Computed values

rev-vdW-DF2 predicts that the band of the Si-O stretch of OH bonded to Si (the higher in wavenumber of 2 such; one mode per cell) at the reacting site after the step O-SiMe3* + ZrCp(NMe2)3 → O-Zr(C5H5)(NMe2)2* + SiMe3(NMe2) (earlier: SiMe3(NMe2) binds at O-H and loses NMe2 as HNMe2) on α-cristobalite SiO2(101) with 4.9 single silanols per nm² (1.6 nm² cell) (remark: such values missed their lab check in r2SCAN+rVV10; the product may have lower forms) has a harmonic wavenumber of 944 cm-1.